Calculated properties

Hf4ZnN2S (space group P-6m2), Se_N, 1 out of 8; r²SCAN; density of electronic states g(E) within roughly 0.4 eV on either side of the Fermi level: 0.333 states/eV per atom
Mn2FeCo2Ni7 (space group P4mm); r²SCAN; density of electronic states g(E) within roughly 0.4 eV on either side of the Fermi level: 0.687 states/eV per atom; spin polarization near the Fermi level: -46.81 %; maximum atom-resolved spin moment: 3.619 Bohr magnetons
Hf7TiZn2Ge2C4 (space group P3m1), mid pair; r2SCAN+SOC; density of electronic states g(E) within roughly 0.4 eV on either side of the Fermi level: 0.397 states/eV per atom
Pt3Cu2Al3 (space group P4mm), Co_Cu (next to 8 Al and 4 Pt), 1 out of 8; GGA-PBEsol; density of electronic states g(E) within roughly 0.4 eV on either side of the Fermi level: 0.396 states/eV per atom
hexagonal MgB2, Zr_Mg, 12.5% Zr substitution; r²SCAN; density of electronic states g(E) within roughly 0.4 eV on either side of the Fermi level: 0.192 states/eV per atom
Sc5BiTe4 (space group Immm); optB86b-vdW; density of electronic states g(E) within roughly 0.4 eV on either side of the Fermi level: 0.764 states/eV per atom
AgCu5P (space group P4/mmm); r2SCAN+D3(BJ)-ATM; density of electronic states g(E) within roughly 0.4 eV on either side of the Fermi level: 0.321 states/eV per atom
SrMg6Al2 (space group P4/mmm), V_Mg^{0} (site 2 of 3), 72 atoms per supercell; r²SCAN; density of electronic states g(E) within roughly 0.4 eV on either side of the Fermi level: 0.431 states/eV per atom